Calculations on the band of the antisymmetric Zn-O stretch of O bonded to Al and two Zn (mixed with the skeletal bend at Al bonded to two Cl and two O; one mode per cell) at the reacting site before the step O-AlCl2* + H2O → O-AlCl(OH)* + HCl (earlier: AlCl3 monomer binds at O-H and loses Cl as HCl) on a-InGaZnO4 surface at a coverage of 6.9 OH/nm² (1.2 nm² cell) with PBEsol (remark: not checked against measurements; one small patch, and a learned potential made the glass) yield an IR intensity per cell with the field normal to the surface of 0.1 km/mol.
With ωB97M-V with measured sublimation enthalpies and rev-vdW-DF2's formation energy of the solid, we obtain for the reaction Ru(Me-amd)2(CO)2(g) + 6 AlH3(N(CH3)3)(g) → RuAl6(s) + 6 N(CH3)3(g) + 4 HCN(g) + 2 CO(g) + 8 H2(g) + 4 CH4(g) (Me-amd: N,N'-dimethylacetamidinate) (remark: this method missed its lab check) a change in enthalpy on reaction, ΔH, at 298 K of 1.57 eV.
With r2SCAN+rVV10 with HSE06 band edges, we obtain for interstitial Cl in rock-salt PbSe [Fm-3m, cubic] (in the growth that favours it most, with chemical potentials relative to the elements of -1.52 eV for Cl) (remark: a lower state may be missing; the guest may have taken a host atom's site; not checked against measurements) a defect formation energy at the valence band maximum (q = +1) of 1.97 eV.
With r2SCAN+rVV10, we obtain for an F atom (bonded to C; F-C 1.35 Å; one of 2 alike) of intact adsorbed hexafluorobutadiene on distorted, bare (100) slab of cubic TaN (coverage 0.65 per nm²) (remark: the thin slab distorts; the surface is metastable, as it has a lower form; at best metastable, as a reacted form is lower) a vertical offset Δz from the highest non-H atom of the pre-adsorption surface of 2.4 Å.
Calculations on a W atom (bonded to 1 H at 1.85 Å and 10 W at 2.70 to 3.24 Å; bonded to the added H; 3.1 Å into the electrode from the electrode's outer plane that the polarization points towards) at interstitial H (3.0 Å into the electrode from the electrode's outer plane that the polarization points towards) in a stack of orthorhombic Hf0.5Zr0.5O2 between W(001) electrodes with LAK ΔSCF on r2SCAN geometries (remark: atoms' shifts narrowly missed their lab check; one small model of the interface) yield a W 4f core-level shift (CLS) referenced to the same atom in the defect-free cell of 0.09 eV.
Calculations on the aqueous cleavage of the Si-N bond of Si(CH3)2(NH2)-NHSiH3 (a cluster model of SiCN) by H3PO4 with H3O⁺ (3 further explicit waters, etchant at 1 mol/L, its parts already together, associative path) with LC-ωPBE-D3(BJ)/SMD//B3LYP-D4 (remark: this method missed its lab check; the vibrations don't confirm a saddle; ωB97M-V's Si-N barriers are far below those from measured etch rates) yield a ΔG‡ at 25 °C (maximum rise in G from the reactants or any prior minimum) of 20.6 kJ mol⁻¹ and a log10 of the pseudo-first-order Eyring rate constant per bond in s⁻¹ at 25 °C and 1 mol/L preassociated etchant of 9.2.
With r2SCAN, we obtain for Pt [Fm-3m, cubic] (in tension along [100], other stresses relaxed) (remark: a lower, probably false magnetic state was set aside) a ρv² of the slowest elastic wave at 5% elongation of 6.3 GPa.
With RPBE//r2SCAN+rVV10, we obtain for the removal of one surface atom as NH3(g) on β-Si3N4(10-10) slab, initially unpassivated, carrying adsorbed hydrogen at an areal density of 4.5 atoms/nm² (1.32 nm² cell) (remark: not checked against measurements; a rebuilt layer, which a real surface needn't reach; an upper bound) a lowest removal energy found among the sites, with any ligands supplied by the surface of 4.09 eV.
Calculations on solid Fe(C17H23)2 (C17H23 has SMILES CC(C)(C)c1c[c-](C(C)(C)C)c2ccccc12) (molecular crystal, space group P21/c, 4 formula units per primitive cell) with rev-vdW-DF2 yield an average Fe-C bond distance of 2.099 Å, a shortest C···H contact between neighbouring molecules of 2.65 Å, a shortest nonbonded H...H distance between molecules of 2.14 Å and a shortest nonbonded C...C distance between molecules of 3.51 Å.
With r2SCAN ΔSCF on r2SCAN+rVV10 geometries, we obtain for a C atom (in C2H6GaO3; bonded to 3 H and Ga) of the adsorbed product of the step O-GaMe2* + O3 → O-GaMe(OOOMe)* (earlier: GaMe3 binds at O-H and loses Me as CH4) on β-phase Ga2O3 (010) facet with a hydroxyl layer of 5.8 terminally bound and 5.8 bridge-bonded OH per nm² (coverage 0.73 per nm²) (remark: its lab check passed, but had no case like this; the product may have lower forms) a binding energy Eb of the carbon 1s level with respect to the vacuum level of the surface without adsorbates (calibrated to one measured line) of 289.49 eV.
With r2SCAN, we obtain for HfSi2 [Cmcm, orthorhombic] (C49 structure, axes c < a < b, in shear on (100) along [001], other stresses relaxed) (remark: this method missed its lab check; in r2SCAN an instability sets in before the peak) an ideal shear strength τ_max (first peak of true stress vs. strain) of 18.0 GPa and an ideal-strength-to-shear-modulus ratio of 0.140.
With PBEsol, we obtain for lattice diffusion of Ge in fcc Ir (remark: the same calculation in r2SCAN missed its lab check) an excess energy of Ge on a substitutional site over the most favorable Ge configuration there of 0.00 eV and an energy of the Ge–vacancy pair on the Ir lattice sites above the Ge ground-state configuration there of 1.55 eV.